tetragonal Ba2OSe (P4/nmm), start: r²SCAN by GW (G₀W₀@r2SCAN) -> calculated band gap 3.68 eV
orthorhombic Cs5V2As4 (I222) by HSE06 -> calculated band gap 0.77 eV
Ti3Cu (Pm-3m) by r2SCAN -> calculated band gap 0.00 eV
CuCrF6 (P21/m) by r2SCAN+U -> calculated band gap 0.56 eV